CrVB (space group No. 62) by r2SCAN meta-GGA → unscreened plasma energy of free electrons 3.39 eV, least unscreened plasma energy over polarisations 2.93 eV, lowest plasmon 23.70 eV, sunlight absorbed by an opaque piece 41 %, daylight through a 10 nm film 17 %, width of hyperbolic range 0.00 eV
Pt₃Sc₂Si₅ (space group No. 72) by r2SCAN meta-GGA → unscreened plasma energy of free electrons 2.62 eV, least unscreened plasma energy over polarisations 1.88 eV, lowest plasmon 19.11 eV, sunlight absorbed by an opaque piece 47 %, daylight through a 10 nm film 23 %, width of hyperbolic range 0.00 eV